First-principles data

orthorhombic BaAu₂ZrSe₄ (Imm2, No. 44); LDA; near-Fermi-level density of states (DOS, window half-width ≈ 0.2 eV): 0.199 states/eV per atom
cubic MoRe (Pm3̄m, No. 221), 16 GPa; revPBE+SOC; near-Fermi-level density of states (DOS, window half-width ≈ 0.2 eV): 0.904 states/eV per atom; avg. Fermi velocity v_F: 6.316 10⁵ m/s
bcc Fe (Im-3m); LDA; near-Fermi-level density of states (DOS, window half-width ≈ 0.2 eV): 1.044 states/eV per atom; avg. Fermi velocity v_F: 4.201 10⁵ m/s; spin polarisation near the Fermi level: 29.99 %; Voigt–Reuss–Hill shear modulus: 118.7 GPa; aggregate Young's modulus Y (VRH): 308.0 GPa; elastic stiffness c11: 362.5 GPa; vs measured: shear modulus = 82 GPa (α, 293 K), Young's modulus = 207 GPa (α, bcc, 298 K), C11 = 234 GPa (bcc, single crystal, 298 K)
orthorhombic La₂IrAuSi₂ (Imm2, No. 44), +3% strain along the [100] axis, no transverse cell relaxation; optB88-vdW; near-Fermi-level density of states (DOS, window half-width ≈ 0.2 eV): 0.660 states/eV per atom
hexagonal ScIn₂P₂As (P6̄m2, No. 187); r²SCAN+D3(BJ); near-Fermi-level density of states (DOS, window half-width ≈ 0.2 eV): 0.079 states/eV per atom
tetragonal V₃Fe₃Ga₂C₂ (P4̄m2, No. 115); PBE; near-Fermi-level density of states (DOS, window half-width ≈ 0.2 eV): 0.861 states/eV per atom; spin polarisation near the Fermi level: -29.28 %; highest spin moment of any atom: 1.741 Bohr magnetons
Sn3Pb4Si3 (Cm); PBEsol; near-Fermi-level density of states (DOS, window half-width ≈ 0.2 eV): 0.151 states/eV per atom
tetragonal ordered LaScSn₀.₅Si₀.₅ (I4mm, No. 107), +1% (001) biaxial strain, out-of-plane dimension fixed; PBEsol; near-Fermi-level density of states (DOS, window half-width ≈ 0.2 eV): 1.391 states/eV per atom; strain-induced change in total energy: 2.101 meV/atom; average of the two in-plane principal stresses (tension taken as positive): 1.294 GPa
NaCl-type CdTe, keeping the HgTe lattice; PW91; near-Fermi-level density of states (DOS, window half-width ≈ 0.2 eV): 0.451 states/eV per atom; avg. Fermi velocity v_F: 5.257 10⁵ m/s
orthorhombic TiW (Cmmm, No. 65), uniaxial strain ε = +1.2% along [001]; r²SCAN; near-Fermi-level density of states (DOS, window half-width ≈ 0.2 eV): 1.335 states/eV per atom; avg. Fermi velocity v_F: 4.039 10⁵ m/s
trigonal Hf₄Nb (P3̄m1, No. 164), 2 GPa; AM05; near-Fermi-level density of states (DOS, window half-width ≈ 0.2 eV): 0.896 states/eV per atom
hexagonal HfN (P6₃/mmc, No. 194), uniaxial strain ε = +2.4% along [0001]; PBEsol; near-Fermi-level density of states (DOS, window half-width ≈ 0.2 eV): 0.278 states/eV per atom; strain-induced change in total energy: 10.36 meV/atom; longitudinal stress in uniaxial tension (+) or compression (−): 11.91 GPa
rhombohedral ordered Ta₀.₈Nb₀.₂C (R3̄m, No. 166); SCAN; near-Fermi-level density of states (DOS, window half-width ≈ 0.2 eV): 0.328 states/eV per atom
hexagonal PtAg (P6̄m2, No. 187), +2.25% strain along the [0001] axis, no transverse cell relaxation; r²SCAN; near-Fermi-level density of states (DOS, window half-width ≈ 0.2 eV): 0.383 states/eV per atom; avg. Fermi velocity v_F: 9.137 10⁵ m/s; strain-induced change in total energy: 6.036 meV/atom; longitudinal stress in uniaxial tension (+) or compression (−): 5.330 GPa
hexagonal close-packed W; LAK; near-Fermi-level density of states (DOS, window half-width ≈ 0.2 eV): 0.750 states/eV per atom
tetragonal WReO₆ (P4/mmm, No. 123); r²SCAN; near-Fermi-level density of states (DOS, window half-width ≈ 0.2 eV): 0.165 states/eV per atom